Calculated properties

When H interstitial near the HfO2–Ge(001) interface (5.3 Å into the Ge from interface 2, lower (001) face of Ge against HfO2, bonded to 2 Ge at charge +1 and to 1 Ge at charge -1) is calculated with DFT-HSE06 (remark: one site in one model; this method missed its lab check), the isotropic 73Ge hyperfine parameter at the most spin-polarized atom in charge state 0 is -93.6 MHz.

When near-interfacial V_O (N added) in Al2O3/Ge(001) (in amorphous Al2O3, 0.4 Å from interface 1, where the upper (001) face of Ge meets Al2O3) is calculated with DFT-HSE06 (remark: one site in one model; this method missed its lab check), the isotropic 73Ge hyperfine parameter at the most spin-polarized atom in charge state 0 is -6.9 MHz.

We ran DFT-HSE06 on H interstitial near the GeO2–Ge(110) interface (distance to interface 2 = 4.8 Å, in a-GeO2, CN(O) = 1 at q = +1, CN(O) = 1 at q = -1) (remark: one site in one model; the H stays a proton, with its electrons on the stack's own atoms; this method missed its lab check) and found that its isotropic 73Ge hyperfine parameter at the most spin-polarized atom in charge state 0 is -867.1 MHz.